We ran rev-vdW-DF2 on atomic I adsorbed on Ru(0001) precovered with 1.3 dmpd per nm² (1.59 nm² cell, dmpd: 2,4-dimethylpentadienyl) and found that its nearest surface Ru distance from adsorbate I is 2.75 Å.